We ran r2SCAN on amorphous Hf41Si11N48 (without spin, neighbours within 0.45 Å of the summed covalent radii) (remark: a learned potential made the glass) and found that its mean number of N neighbours of Si is 1.08 and its mean number of Si neighbours of Si is 0.83.